DFT results

a rearranged form of bare β-Si3N4(0001), after adsorbing 9.3 H per nm², 1.50 nm² cell
functional: r2SCAN+rVV10
remark: a rebuilt layer, which a real surface needn't reach; from a provisional projection
mean ICOHP for H-N pairs where the added H binds to 1 N: -8.71 eV
ICOBI-derived mean bond order of H–N bonds formed by added H having 1 N in the first coordination shell: 0.86

HCl-loaded (2.0 per nm²) GaN(10-10) with one NH2 bound to each top Ga and one H bound to each top N, 0.99 nm² cell
functional: r2SCAN+rVV10
remark: from a provisional projection
mean ICOHP for H-N pairs where the added H binds to 1 N: -8.43 eV
ICOBI-derived mean bond order of H–N bonds formed by added H having 1 N in the first coordination shell: 0.75